Simulation summary

With DFT (PBEsol), we obtain for tetragonal Ca-Pt-Al compound CaPtAl (P4/nmm, #129) an electrical resistivity at 300 K of 13.9 μΩ cm.